First-principles data

According to DFT (PBEsol), Pb2Si6C5Ge3 in P3m1, No. 156 (remark: doubtful: the average over energy may be far from the value at the Fermi level itself, and can even change the other way) has an electronic DOS in a window of about ±0.4 eV centered on the Fermi energy of 0.264 states/eV per atom.
According to DFT (PBE), HfWVC3 in P-3m1, No. 164 (at 10 GPa) has an electronic DOS in a window of about ±0.4 eV centered on the Fermi energy of 0.420 states/eV per atom.
At the DFT (PBE) level, Fe3Co4Ni5 in Pmm2 shows an electronic DOS in a window of about ±0.4 eV centered on the Fermi energy of 0.856 states/eV per atom, a near-EF spin polarization of -44.41 % and a largest local magnetic moment (spin contribution) of 2.744 μB.
According to DFT (PBE), TiMoN2 in P-3m1, No. 164 has an electronic DOS in a window of about ±0.4 eV centered on the Fermi energy of 0.400 states/eV per atom.
At the rev-vdW-DF2 level, MoSn3Se8 in P-3m1 shows an electronic DOS in a window of about ±0.4 eV centered on the Fermi energy of 0.360 states/eV per atom.
At the DFT-LDA level, TiMoTe4 in P21/m (+3% biaxial strain in the (001) plane, other dimensions held) shows an electronic DOS in a window of about ±0.4 eV centered on the Fermi energy of 0.488 states/eV per atom, an energy relative to the unstrained structure of 21.61 meV/atom and an average in-plane stress (tensile positive) of 4.291 GPa.
At the DFT-LDA level, CrMoN2 in P3m1, No. 156 (ε_[1-100] = -3%, uniaxial) shows an electronic DOS in a window of about ±0.4 eV centered on the Fermi energy of 0.549 states/eV per atom.
According to revPBE, NiMn in P4/mmm, No. 123 has an electronic DOS in a window of about ±0.4 eV centered on the Fermi energy of 0.907 states/eV per atom and a largest local magnetic moment (spin contribution) of 2.780 μB.
According to DFT (PBE), Sn7Si5 in P3m1, No. 156 (at 0.5 GPa) has an electronic DOS in a window of about ±0.4 eV centered on the Fermi energy of 0.189 states/eV per atom.
According to DFT (PBEsol), VMn3O8 in Pmmm, No. 47 (biaxially strained by +1.5% in the (010) plane) (remark: doubtful) has an electronic DOS in a window of about ±0.4 eV centered on the Fermi energy of 0.282 states/eV per atom, a near-EF spin polarization of 24.43 % and a largest local magnetic moment (spin contribution) of 2.725 μB.
According to WC, PdCu7In4 in P-3m1, No. 164 has an electronic DOS in a window of about ±0.4 eV centered on the Fermi energy of 0.228 states/eV per atom.
At the DFT-LDA level, Ta4NiAl11 in C222, No. 21 (biaxially strained by +2% in the (001) plane) shows an electronic DOS in a window of about ±0.4 eV centered on the Fermi energy of 0.387 states/eV per atom, an energy relative to the unstrained structure of 13.09 meV/atom and an average in-plane stress (tensile positive) of 6.768 GPa.
At the DFT (PBE) level, Nb3WO8 in Immm, No. 71 (at 20 GPa) shows an electronic DOS in a window of about ±0.4 eV centered on the Fermi energy of 0.425 states/eV per atom.
According to DFT-LDA, TiPt3SSe7 in Pm (at 1 GPa) has an electronic DOS in a window of about ±0.4 eV centered on the Fermi energy of 0.256 states/eV per atom.
According to DFT (PBEsol), MgAg in P3m1, No. 156 (remark: doubtful) has an electronic DOS in a window of about ±0.4 eV centered on the Fermi energy of 0.319 states/eV per atom.
According to DFT-LDA, Co3Ni4Sn4 in P3m1, No. 156 has an electronic DOS in a window of about ±0.4 eV centered on the Fermi energy of 0.972 states/eV per atom and a largest local magnetic moment (spin contribution) of 0.009 μB.
At the RPBE level, W5MoN6 in P-6m2, No. 187 (at 20 GPa) shows an electronic DOS in a window of about ±0.4 eV centered on the Fermi energy of 0.496 states/eV per atom.
At the DFT (PBEsol) level, RuCu4Al10 in R-3m, No. 166 shows an electronic DOS in a window of about ±0.4 eV centered on the Fermi energy of 0.341 states/eV per atom.
According to PBE+D3(BJ), Sc3B5N8 in P3m1, No. 156 (keeping the Al3B5N8 lattice) has an electronic DOS in a window of about ±0.4 eV centered on the Fermi energy of 0.276 states/eV per atom.
At the DFT (r2SCAN) level, W3Mo5N8 in Cm, No. 8 shows an electronic DOS in a window of about ±0.4 eV centered on the Fermi energy of 0.338 states/eV per atom.
At the DFT (r2SCAN) level, Ni8GeSi7 in Pm, No. 6 (+3% (100) biaxial strain, out-of-plane dimension fixed) shows an electronic DOS in a window of about ±0.4 eV centered on the Fermi energy of 0.306 states/eV per atom, an energy relative to the unstrained structure of 23.55 meV/atom and an average in-plane stress (tensile positive) of 9.375 GPa.
At the DFT (r2SCAN) level, TaReSi in Ima2 (+0.5% biaxial strain in the (100) plane) shows an electronic DOS in a window of about ±0.4 eV centered on the Fermi energy of 0.419 states/eV per atom, an energy relative to the unstrained structure of 0.913 meV/atom and an average in-plane stress (tensile positive) of 1.779 GPa.
According to DFT (r2SCAN), Nb3W3Co6Ag in Cm has an electronic DOS in a window of about ±0.4 eV centered on the Fermi energy of 1.002 states/eV per atom.
According to rSCAN, Ti8CN7 in Cmmm, No. 65 (biaxially strained by +2% in the (001) plane) has an electronic DOS in a window of about ±0.4 eV centered on the Fermi energy of 0.404 states/eV per atom.
At the DFT (PBEsol) level, Cu4Zn4AsP3 in P-43m, No. 215 shows an electronic DOS in a window of about ±0.4 eV centered on the Fermi energy of 0.095 states/eV per atom.
According to vdW-DF-cx, Cu3PO4F3 in R3, No. 146 has an electronic DOS in a window of about ±0.4 eV centered on the Fermi energy of 0.523 states/eV per atom.
According to DFT (PBE), rutile vanadium dioxide (alternating spin-up and spin-down (001) planes) has an electronic DOS in a window of about ±0.4 eV centered on the Fermi energy of 0.804 states/eV per atom and a relative energy vs. FM start of 84.13 meV per V atom.
According to DFT (PBEsol), SrGeTeS6 in P-31m (remark: doubtful) has an electronic DOS in a window of about ±0.4 eV centered on the Fermi energy of 0.617 states/eV per atom.
At the DFT (r2SCAN) level, NbCo6Ge3Si3 in P6mm, No. 183 ([0001], [1-100] shear strain component = +4.5%) shows an electronic DOS in a window of about ±0.4 eV centered on the Fermi energy of 0.546 states/eV per atom.
According to DFT (r2SCAN), TaW3GeSi7 in Cm, No. 8 (ε_[010] = +4.5%, uniaxial) (remark: doubtful: the average over energy may be far from the value at the Fermi level itself, and can even change the other way) has an electronic DOS in a window of about ±0.4 eV centered on the Fermi energy of 0.188 states/eV per atom.
According to vdW-DF-cx, Mo6TlS8 in R-3 has an electronic DOS in a window of about ±0.4 eV centered on the Fermi energy of 0.567 states/eV per atom.
At the DFT-LDA level, AlB7Sb8 in P-6m2, No. 187 shows an electronic DOS in a window of about ±0.4 eV centered on the Fermi energy of 0.317 states/eV per atom.